| formula | symmetry | functional | result |
|---|---|---|---|
| tetragonal Sr$_{2}$Pd$_{4}$ZnIn$_{3}$ | No. 115 | r2SCAN | unscreened plasma energy of free electrons 4.68 eV; least unscreened plasma energy over polarisations 3.29 eV; lowest plasmon 10.54 eV; plasmonic quality −ε1/ε2 at 633 nm 1.1; sunlight absorbed by an opaque piece 30 %; daylight through a 10 nm film 43 % |
| Y2NiAg | P4/mmm | r2SCAN | unscreened plasma energy of free electrons 5.47 eV; lowest plasmon 11.79 eV; plasmonic quality −ε1/ε2 at 633 nm 0.21; sunlight absorbed by an opaque piece 41 %; daylight through a 10 nm film 43 %; width of hyperbolic range 0.00 eV |
| cubic VMnRuSi | No. 216 | r2SCAN | unscreened plasma energy of free electrons 1.99 eV; lowest plasmon 10.36 eV; interband onset 0.85 eV; sunlight absorbed by an opaque piece 41 %; daylight through a 10 nm film 7 %; mean interband ε2 from 800 to 2500 nm 5.3 |
| Pd6AlBi | P4/mmm | r2SCAN | unscreened plasma energy of free electrons 2.58 eV; least unscreened plasma energy over polarisations 2.53 eV; sunlight absorbed by an opaque piece 37 %; daylight through a 10 nm film 13 %; width of hyperbolic range 0.00 eV; mean interband ε2 from 800 to 2500 nm 44 |
| SrLa3Mn4O12 | Im-3m | r2SCAN+U | unscreened plasma energy of free electrons 3.45 eV; lowest plasmon 10.79 eV; sunlight absorbed by an opaque piece 68 %; daylight through a 10 nm film 78 %; mean interband ε2 from 800 to 2500 nm 2.9 |
| orthorhombic MgPd$_{2}$In$_{3}$ | No. 63 | r2SCAN | unscreened plasma energy of free electrons 4.37 eV; least unscreened plasma energy over polarisations 2.59 eV; lowest plasmon 11.79 eV; plasmonic quality −ε1/ε2 at 633 nm 0.56; sunlight absorbed by an opaque piece 32 %; daylight through a 10 nm film 22 % |
| tetragonal Zr$_{4}$CuGe | No. 97 | r2SCAN | unscreened plasma energy of free electrons 3.09 eV; least unscreened plasma energy over polarisations 2.68 eV; lowest plasmon 16.67 eV; plasmonic quality −ε1/ε2 at 633 nm 0.17; sunlight absorbed by an opaque piece 41 %; daylight through a 10 nm film 29 % |
| monoclinic BaAg$_{2}$Zn$_{3}$ | No. 12 | r2SCAN | unscreened plasma energy of free electrons 4.24 eV; least unscreened plasma energy over polarisations 2.20 eV; lowest plasmon 8.23 eV; plasmonic quality −ε1/ε2 at 633 nm 0.92; sunlight absorbed by an opaque piece 29 %; daylight through a 10 nm film 34 % |